DFT results

Crystal, Symmetry, System, Functional, a_iso(¹⁴N) [MHz], ¹⁴N dipolar HFCC A_dip (A∥ = A_iso + 2A_dip) [MHz], ¹⁴N nuclear quadrupole coupling constant [MHz], Integrated spin magnetization in the atom's Voronoi volume [electrons]
beta-Si3N4, #176, "Fe_i, charge 0, spin 1, about S6 symmetry, nucleus: N with 3 Si at 1.73 Å, 3.3 Å from the atom with the most spin, mean of 6 alike", PBEsol on HSE06 geometries, -1.72, 0.13, -2.19, -0.011